r2SCAN gives Ba2AgGa [P21/m, #11] a nearest neighbours (Ag–Ga) of 2.69 Å and a nearest neighbours (Ba–Ag) of 3.34 Å.

r2SCAN gives Y3MnAu5 [R-3, #148] (remark: metallic, and in good metals electrons carry most of the heat) a bulk over shear modulus of 3.48, a longitudinal sound speed of 3.47 km/s, a transverse sound speed of 1.58 km/s, a mean sound speed of 1.78 km/s, a Debye temperature of 192 K and a minimum lattice thermal conductivity of 0.48 W/(m K).

r2SCAN+rVV10 gives K3Na3SnI8 [R-3m, #166] a volume of 40 Å³/atom.

r2SCAN+rVV10 gives GdI [R-3m, #166] a sizes of spin moments (with spin-orbit coupling, Gd) of 7.36 μB and a net spin moment (with spin-orbit coupling) of 7.93 μB per formula unit.

r2SCAN gives AmCl3 [P63/m] a site moments (Am) of 5.84 μB.

r2SCAN predicts that NiRu2Ir2 [C2/c, #15] has a resistivity times mean free path along worst axis of 12.6 ×10⁻¹⁶ Ω m² and a spin polarisation of current of -24 %.

r2SCAN predicts that Li2(UO2)3(P2O7)2 [P-1, #2] has an elastic constant (C45) of 10.6 GPa, an elastic constant (C46) of -6.9 GPa and an elastic constant (C56) of -6.0 GPa.

r2SCAN+U gives Ba2CrMoO6 [I4/mmm, #139] a bulk modulus of 169 GPa.